CuPt-ordered In2PAs (R3m) (+1.5% biaxial strain in the (0001) plane) was studied in PBE, where its lattice constant a equals 4.348 Å, its lattice constant c equals 20.82 Å, its density equals 4.903 g/cm³, its mean distance to the nearest neighbour equals 2.616 Å, its shortest distance from P to its first shell of neighbours equals 2.582 Å and its longest distance from P to its first shell of neighbours equals 2.632 Å.

Within vdW-DF-cx, IrRuGeSi (Pmn2₁, No. 31) is found to have a density of states within about 0.2 eV of the Fermi level of 0.314 states/eV per atom.